r²SCAN+rVV10 gives rutile TiO2 with 2 La for Ti and 1 O vacancy in 8 formula units (lowest arrangement found, (001) film at -2% biaxial strain, space group P1) (remark: not checked against measurements; the rutile cell is partly reconstructed) an effective coordination number of La of 6.2, a maximum displacement of lanthanum atoms from their ideal sites of 0.74 Å and a maximum displacement of oxygen atoms from their ideal sites of 0.84 Å.
r²SCAN+rVV10 gives the monoclinic P21/c phase of HfO2 with 6.25 cat.% La, a compensating O-vacancy site fraction of 1.56% and an uncompensated one of 3.12% (stress-free, one quasi-random Hf30La2O61 cell) an effective coordination number of La of 5.4, a mean bond length of lanthanum atoms of 2.419 Å, an effective coordination number of Hf of 6.5, a mean bond length of hafnium atoms of 2.124 Å, an effective coordination number of O of 3.3 and a mean bond length of oxygen atoms of 2.129 Å.
r²SCAN+rVV10 predicts that polar orthorhombic (Pca21) HfO2 with La on 6.25% of the cation sites and compensating vacancies on 1.56% of the O sites ((001) film at +1% biaxial strain, one quasi-random Hf30La2O63 cell) has an effective coordination number of La of 6.5, a mean bond length of lanthanum atoms of 2.396 Å, an effective coordination number of Hf of 6.6, a mean bond length of hafnium atoms of 2.135 Å, an effective coordination number of O of 3.3 and a mean bond length of oxygen atoms of 2.141 Å.
r²SCAN+rVV10 gives tetragonal (P42/nmc) ZrO2 with La on 6.25% of the cation sites and F on 3.12% of the anion sites (stress-free, one quasi-random Zr30La2O62F2 cell) an effective coordination number of La of 7.8, a mean bond length of lanthanum atoms of 2.415 Å, an effective coordination number of Zr of 6.6, a mean bond length of zirconium atoms of 2.153 Å, an effective coordination number of O of 3.3 and a mean bond length of oxygen atoms of 2.161 Å.
r²SCAN+rVV10 predicts that perovskite SrTiO3 with 1 La for Sr and 1 Al for Ti in 4 formula units (lowest arrangement found, (001) film at +3% biaxial strain, space group P1) (remark: not checked against measurements; for one orientation of the dopants) has an effective coordination number of La of 10.4, a maximum displacement of lanthanum atoms from their ideal sites of 0.16 Å, an avg. bond distance for Ti of 1.951 Å, a shortest Ti–X bond (X = any bonded atom) of 1.874 Å, an effective coordination number of Ti of 5.6 and a maximum displacement of titanium atoms from their ideal sites of 0.14 Å.
r²SCAN+rVV10 predicts that La,Ta co-doped antipolar orthorhombic Pbca Hf0.5Zr0.5O2 with 3.12% La and 3.12% Ta on the cation sites (stress-free, one quasi-random Hf15Zr15LaTaO64 cell) has an effective coordination number of La of 6.9, a mean bond length of lanthanum atoms of 2.370 Å, an effective coordination number of Hf of 6.8, a mean bond length of hafnium atoms of 2.137 Å, an effective coordination number of Zr of 6.8 and a mean bond length of zirconium atoms of 2.149 Å.
r²SCAN+rVV10 gives antipolar orthorhombic (Pbca) ZrO2 with La on 12.5% of the cation sites and Nb on 12.5% of the cation sites (stress-free, one quasi-random Zr24La4Nb4O64 cell) an effective coordination number of La of 6.8, a mean bond length of lanthanum atoms of 2.375 Å, an effective coordination number of Zr of 6.7, a mean bond length of zirconium atoms of 2.156 Å, an effective coordination number of Nb of 6.4 and a mean bond length of niobium atoms of 2.043 Å.
r²SCAN+rVV10 predicts that the tetragonal (P42/nmc) phase of ZrO2 doped with La on 6.25% of cation sites, with 1.56% of the O sites vacant for charge compensation (clamped to the polar phase's (111) plane at +3% biaxial strain, in its own lowest orientation, one quasi-random Zr30La2O63 cell) (remark: the tetragonal cell is distorted, and is tetragonal only on average) has an effective coordination number of La of 7.5, a mean bond length of lanthanum atoms of 2.447 Å, an effective coordination number of Zr of 6.2, a mean bond length of zirconium atoms of 2.141 Å, an effective coordination number of O of 3.2 and a mean bond length of oxygen atoms of 2.152 Å.
r²SCAN+rVV10 gives polar orthorhombic (Pca21) HfO2 with La on 6.25% of the cation sites and F on 3.12% of the anion sites (stress-free, one quasi-random Hf30La2O62F2 cell) an effective coordination number of La of 6.9, a mean bond length of lanthanum atoms of 2.366 Å, an effective coordination number of Hf of 6.7, a mean bond length of hafnium atoms of 2.133 Å, an effective coordination number of O of 3.4 and a mean bond length of oxygen atoms of 2.138 Å.
r²SCAN+rVV10 predicts that La,Ge-codoped m-Hf0.5Zr0.5O2 (P21/c), 6.25% La and 3.12% Ge per cation site, compensating V_O on 1.56% of O sites (stress-free, one quasi-random Zr15Hf14La2GeO63 cell) has an effective coordination number of La of 6.2, a mean bond length of lanthanum atoms of 2.361 Å, an effective coordination number of Hf of 6.5, a mean bond length of hafnium atoms of 2.121 Å, an effective coordination number of Zr of 6.6 and a mean bond length of zirconium atoms of 2.141 Å.
r²SCAN+rVV10 predicts that antipolar orthorhombic ZrO2 (Pbca) with 6.25 cat.% La, 3.12 cat.% Ti and charge-compensating oxygen vacancies (1.56% of O sites) (stress-free, one quasi-random Zr29La2TiO63 cell) has an effective coordination number of La of 6.6, a mean bond length of lanthanum atoms of 2.393 Å, an effective coordination number of Zr of 6.7, a mean bond length of zirconium atoms of 2.146 Å, an effective coordination number of Ti of 6.3 and a mean bond length of titanium atoms of 2.037 Å.
r²SCAN+rVV10 predicts that La,Gd-codoped m-ZrO2 (P21/c), 3.12% La and 3.12% Gd per cation site, compensating V_O on 1.56% of O sites (stress-free, one quasi-random Zr30LaGdO63 cell) has an effective coordination number of La of 5.8, a mean bond length of lanthanum atoms of 2.366 Å, an effective coordination number of Zr of 6.6, a mean bond length of zirconium atoms of 2.141 Å, an effective coordination number of Gd of 6.8 and a mean bond length of gadolinium atoms of 2.286 Å.